Calculated properties

According to r²SCAN+rVV10, amorphous Si60La21B19 oxide (remark: a learned potential made the glass) has a v$_{L}$ of 4.65 km/s and a transverse elastic wave velocity of 2.53 km/s.
According to r²SCAN+rVV10, a-(SiO$_{2}$)$_{0.514}$(BaO)$_{0.343}$(B$_{2}$O$_{3}$)$_{0.103}$(La$_{2}$O$_{3}$)$_{0.04}$ (remark: a learned potential made the glass) has a v$_{L}$ of 4.33 km/s and a transverse elastic wave velocity of 2.29 km/s.
At the r²SCAN+rVV10 level, amorphous Al49B39Si12 oxynitride with 35% N (remark: a learned potential made the glass) shows a v$_{L}$ of 8.32 km/s and a transverse elastic wave velocity of 4.59 km/s.
At the r²SCAN+rVV10 level, a-(SiO$_{2}$)$_{0.512}$(B$_{2}$O$_{3}$)$_{0.144}$(CaO)$_{0.237}$(Al$_{2}$O$_{3}$)$_{0.106}$ (remark: a learned potential made the glass) shows a v$_{L}$ of 5.28 km/s and a transverse elastic wave velocity of 3.06 km/s.
At the r²SCAN+rVV10 level, a-Si$_{0.82}$B$_{0.18}$O$_{1.141}$N$_{0.513}$ (remark: a learned potential made the glass) shows a v$_{L}$ of 7.09 km/s and a transverse elastic wave velocity of 4.20 km/s.
According to r²SCAN+rVV10, a-Si$_{0.9}$B$_{0.1}$O$_{1.3}$N$_{0.433}$ (remark: a learned potential made the glass) has a v$_{L}$ of 6.86 km/s and a transverse elastic wave velocity of 4.07 km/s.
At the r²SCAN+rVV10 level, amorphous B67Si33 oxynitride with 50% N (remark: a learned potential made the glass) shows a v$_{L}$ of 7.19 km/s and a transverse elastic wave velocity of 4.09 km/s.
At the r²SCAN+rVV10 level, a-(Nb$_{2}$O$_{5}$)$_{0.515}$(TiO$_{2}$)$_{0.212}$(WO$_{3}$)$_{0.167}$(SiO$_{2}$)$_{0.106}$ (remark: a learned potential made the glass; the cells have voids) shows a v$_{L}$ of 4.45 km/s and a transverse elastic wave velocity of 2.46 km/s.